a-InGaZnO<sub>4</sub> at a low density of 4.75 g/cm³, In atom (bonded to 5 O; 3.35 Å from the defect) at an O vacancy (charge +2; the missing O was bonded to 1 In, 1 Ga and 1 Zn; nearest metals Ga at 2.1 Å, In at 2.5 Å, Zn at 2.5 Å, In at 3.3 Å and Ga at 3.4 Å); HSE06 on r²SCAN geometries (remark: such values missed their lab check, which had only other elements; a learned potential made the glass); C_Q (e²qQ/h) of ¹¹⁵In -149 MHz
α-quartz SiO2 (P3221), Zr on Si's site next to interstitial H, charge -1, atom: Zr with 1 H at 1.92 Å and 4 O at 1.96 to 2.00 Å, part of the defect; r2SCAN meta-GGA; ground-state Bader charge of Zr 2.55 e